DFT results

compound; space group; functional; IP [eV]
(10-10)-oriented KLiBa2Ir2O9 surface; P6_3/mmc; DFT (r2SCAN); 4.3
(100)-oriented GaAl4N5 surface; I-4m2; DFT (r2SCAN); 5.7